AlPd5Te [P4/mmm] by DFT (r2SCAN) → Re(ε) at 633 nm -13, optical dielectric constant (imaginary part, 633 nm) 24
GaZn3Rh3 [Cmmm] by DFT (r2SCAN) → Re(ε) at 633 nm -2.8, optical dielectric constant (imaginary part, 633 nm) 19
CuPt3 [Cmmm] by DFT (r2SCAN) → Re(ε) at 633 nm -19, optical dielectric constant (imaginary part, 633 nm) 19
SrCaPt2Ga4 [Amm2] by DFT (r2SCAN) → Re(ε) at 633 nm -5.6, optical dielectric constant (imaginary part, 633 nm) 16
Zn5Rh6Sb [Immm] by DFT (r2SCAN) → Re(ε) at 633 nm 1.3, optical dielectric constant (imaginary part, 633 nm) 19
NiCaSi2 [Cmcm] by DFT (r2SCAN) → Re(ε) at 633 nm -0.55, optical dielectric constant (imaginary part, 633 nm) 9.9
ZnNiY [Pmma] by DFT (r2SCAN) → Re(ε) at 633 nm -6.0, optical dielectric constant (imaginary part, 633 nm) 18
In2ZnMgLa [I-4m2] by DFT (r2SCAN) → Re(ε) at 633 nm 0.82, optical dielectric constant (imaginary part, 633 nm) 19
Ga3InCa [Pmn21] by DFT (r2SCAN) → Re(ε) at 633 nm -8.0, optical dielectric constant (imaginary part, 633 nm) 38
Zr5C3As2 [R-3m] by DFT (r2SCAN) → Re(ε) at 633 nm 8.8, optical dielectric constant (imaginary part, 633 nm) 17
Y4SbTe3 [I4/mmm] by r²SCAN+rVV10 → Re(ε) at 633 nm 2.2, optical dielectric constant (imaginary part, 633 nm) 2.7
BiP [C2/m] by r²SCAN+rVV10 → Re(ε) at 633 nm -3.6, optical dielectric constant (imaginary part, 633 nm) 11
SnInIr2Mg4 [P-6m2] by DFT (r2SCAN) → Re(ε) at 633 nm -4.0, optical dielectric constant (imaginary part, 633 nm) 16
YCu6Ga4 [P-6m2] by DFT (r2SCAN) → Re(ε) at 633 nm -9.9, optical dielectric constant (imaginary part, 633 nm) 18
Co8Mg [I4/mmm] by DFT (r2SCAN) → Re(ε) at 633 nm -9.5, optical dielectric constant (imaginary part, 633 nm) 24
InAu2Ba [Pnma] by DFT (r2SCAN) → Re(ε) at 633 nm -4.5, optical dielectric constant (imaginary part, 633 nm) 14
Ba3Zr2O6 [I4/mmm] by DFT (r2SCAN) → Re(ε) at 633 nm 3.5, optical dielectric constant (imaginary part, 633 nm) 1.2
Sc2Pt2Si3 [Cmcm] by DFT (r2SCAN) → Re(ε) at 633 nm 7.2, optical dielectric constant (imaginary part, 633 nm) 21
Rh4Y3Si4 [Immm] by DFT (r2SCAN) → Re(ε) at 633 nm -5.8, optical dielectric constant (imaginary part, 633 nm) 14
AlZn3Ta2 [P63/mmc] by DFT (r2SCAN) → Re(ε) at 633 nm 5.7, optical dielectric constant (imaginary part, 633 nm) 20
Pt8Mg2Sb [P4/mmm] by DFT (r2SCAN) → Re(ε) at 633 nm -14, optical dielectric constant (imaginary part, 633 nm) 31
Y6Sn2AsTe3 [C2/m] by r²SCAN+rVV10 → Re(ε) at 633 nm 5.6, optical dielectric constant (imaginary part, 633 nm) 10
Ag3YCa2 [Cmmm] by DFT (r2SCAN) → Re(ε) at 633 nm -2.8, optical dielectric constant (imaginary part, 633 nm) 7.3
Sc2PdGa [P4/mmm] by DFT (r2SCAN) → Re(ε) at 633 nm -3.2, optical dielectric constant (imaginary part, 633 nm) 14
Al3CuPt4Sr2 [P-4m2] by DFT (r2SCAN) → Re(ε) at 633 nm -6.9, optical dielectric constant (imaginary part, 633 nm) 14
La6SnSe3S2 [C2/m] by r²SCAN+rVV10 → Re(ε) at 633 nm 1.1, optical dielectric constant (imaginary part, 633 nm) 5.9
AgZn2Ga [Imm2] by DFT (r2SCAN) → Re(ε) at 633 nm -30, optical dielectric constant (imaginary part, 633 nm) 26
antiperovskite InCo3N by DFT (r2SCAN) → Re(ε) at 633 nm 3.7, optical dielectric constant (imaginary part, 633 nm) 20
PtRh4Mg5 [P4/mmm] by DFT (r2SCAN) → Re(ε) at 633 nm -8.0, optical dielectric constant (imaginary part, 633 nm) 13
InPt2SrSb [P21/m] by DFT (r2SCAN) → Re(ε) at 633 nm -6.1, optical dielectric constant (imaginary part, 633 nm) 14
Zn3Au4Y2 [Cmce] by DFT (r2SCAN) → Re(ε) at 633 nm -11, optical dielectric constant (imaginary part, 633 nm) 18
Au6LaCa2 [P6/mmm] by DFT (r2SCAN) → Re(ε) at 633 nm -4.7, optical dielectric constant (imaginary part, 633 nm) 12